Q: What does PBEsol on HSE06 geometries give for a pair made of a B dopant on a Ga site and a Ga vacancy in gallium arsenide (charge 0, spin 3/2, about Cs symmetry, nucleus: As with 4 Ga at 2.45 to 2.47 Å, 8.35 Å from the atom with the most spin) (remark: the ground state is unsure; not a gapped ground state in this method; rough, as it's sensitive to the k-mesh)?
A: The quadrupole coupling constant e²qQ/h of ⁷⁵As is 18.0 MHz.

Q: What does DD-PBE0 on HSE06 geometries give for As on N's site next to Mg on Ga's site in wurtzite GaN (P63mc) (charge 0, spin 1/2, about C3v symmetry, nucleus: As with 3 Ga at 2.28 to 2.29 Å and 1 Mg at 2.52 Å, part of the defect and with the most spin)?
A: The quadrupole coupling constant e²qQ/h of ⁷⁵As is 214 MHz and the Voronoi spin population of the atom is 0.505 electrons.